(100) Mg2Pd2In3 surface [#12], 13.7 Å film by r2SCAN+SOC (remark: doubtful: it includes the strain energy of another functional's geometry) => γ_surf 0.95 J/m^2